Calculated properties

Formula	System	Functional	Result
the reactant complex of the gas-phase reaction Si(CH3)3(OCH3) + B(OH)(OSiH3)2 → Si(CH3)3(OB(OSiH3)2) + CH3OH	singlet; second reactant: a molecular model of boron's hydroxyl; surface modeled: silica	ωB97X-D3(BJ)	r_H–O (bond formed during the reaction) 1.75 Å; H–O Mayer BO (bond made in the reaction) 0.07
reactant complex of the gas-phase reaction Ru(cymene) + Si(OH)(NH2)3 → RuH(OSi(NH2)3)(cymene)	triplet; second reactant: a molecular model of a silanol on nitride; surface modeled: silicon nitride; cymene: p-cymene	ωB97X-D3(BJ)	r(H–O) of the scissile bond 0.97 Å; bond order (Mayer) of the H–O bond broken on going from reactants to products 0.88; r_Ru–H (bond formed during the reaction) 2.67 Å; Ru–H Mayer BO (bond made in the reaction) 0.05; r_Ru–O (bond formed during the reaction) 3.34 Å; Ru–O Mayer BO (bond made in the reaction) 0.00
product complex of the gas-phase protolysis Cu(hfac)(vtms) + HCl → Cu(vtms)Cl + Hhfac	singlet; Hhfac: hexafluoroacetylacetone (enol), hfac: hexafluoroacetylacetonate, vtms: vinyltrimethylsilane, SiC5H12	ωB97X-D3(BJ)	r_H–O (bond formed during the reaction) 1.00 Å; H–O Mayer BO (bond made in the reaction) 0.82
gas-phase reaction MoOCl4 + SiF(OH)(OSiH3)2 → Mo(OSiF(OSiH3)2)(OH)Cl4	second reactant: a molecular model of a silanol beside a fluoride; surface modeled: silica	ωB97X-D3(BJ)	separation in the product of the hydrogen and oxygen atoms whose bond was cleaved 3.40 Å; H–O Mayer bond order in the product (broken bond) 0.00; d(Mo–O) of the new bond in the product 1.80 Å; MBO of the newly formed Mo–O bond in the product 1.10; d(H–O) of the new bond in the product 0.97 Å; MBO of the newly formed H–O bond in the product 0.92